V2CrAl (space group P42/mmc); vdW-DF-cx; density of electronic states g(E) within roughly 0.4 eV on either side of the Fermi level: 1.244 states/eV per atom
Cs2NiRhS4 (space group P2/m), m/n superlattice, m = 1, n = 1; SOGGA; density of electronic states g(E) within roughly 0.4 eV on either side of the Fermi level: 0.362 states/eV per atom; DOS spin polarization near E_F: 40.03 %; maximum atom-resolved spin moment: 0.638 μB
CaLaCuSe3 (space group P21/m); HSE06 hybrid DFT; crystal density: 5.077 g/cm3; average nearest-neighbour interatomic distance: 2.750 angstrom; a: 8.584 angstrom; cell length b: 4.100 angstrom; lattice constant c: 9.048 angstrom; β angle of the conventional unit cell: 100.0 °
Zr2Pd4ZnGa (space group P-3m1), m/n superlattice, m = 1, n = 1; PET-OMAD-S (machine-learned potential); enthalpy of formation: -0.73 eV/atom
KDyO2 (space group R-3m); GGA-PBEsol; net magnetization: 1.25 Bohr magnetons per atom
TaNi (space group Pmma); GGA-PBEsol; average volume per atom: 13.9 Å³/atom
AgHgAlGaO4 (space group P-6m2), 2 + 2 superlattice; r2SCAN meta-GGA; enthalpy of formation: -1.75 eV/atom
Ti2PSe2, 2D sheet; TM; theoretical energy band gap: 0.00 eV
Sc4Os3Ru3Co2 (space group R-3m), 2 + 2 superlattice; GGA-PBEsol; density of electronic states g(E) within roughly 0.4 eV on either side of the Fermi level: 0.984 states/eV per atom; DOS spin polarization near E_F: -14.54 %; maximum atom-resolved spin moment: 0.563 μB
rhombohedral BiAlO3; r2SCAN meta-GGA; enthalpy of formation: -2.32 eV/atom
LaNiGe2 (space group Cmcm); optB86b-vdW; density of electronic states g(E) within roughly 0.4 eV on either side of the Fermi level: 0.455 states/eV per atom
Ru2SiGe (space group R-3m), m/n superlattice, m = 2, n = 2; r2SCAN meta-GGA; enthalpy of formation: -0.42 eV/atom